Computed values

| formula | functional | remark | result |
|---|---|---|---|
| P-6m2 MoP(10-10) on I4/mmm Ba2HfS4(001) | r2SCAN+rVV10 with HSE06 band edges | this method failed a lab check: a barrier's change between two metals on one substrate | n-type barrier height -0.32 eV; p-type barrier height 1.95 eV |
| crystalline ScTiN$_{2}$ gate on a-ZrO$_{2}$, with 2 O/nm² at the interface | r2SCAN with HSE06 band edges | a learned potential made the glass; doubtful | p-type barrier height 3.836 eV |
| I4/mmm TiAl3(112) on R-3m Sr2NI(10-14) | r2SCAN+rVV10 | - | shortest distance across the interface 1.85 angstrom; dipole-induced potential shift at the interface 1.88 eV |
| W on CdS(000-1) | r2SCAN | - | specific interfacial energy 1.23 J/m2 |